When SrNi3Rh4O12 [Im-3] is calculated with r2SCAN+U, the nearest-neighbour Ni–O distance is 1.93 Å, the nearest-neighbour Rh–O distance is 2.00 Å and the nearest-neighbour Sr–O distance is 2.68 Å.
We ran r2SCAN+U+rVV10 on Re2CrO8 [C2/m, monoclinic] and found that its hole eff. mass (b direction) is 5.0 m₀ and its mh* (∥ a) is 5.2 m₀.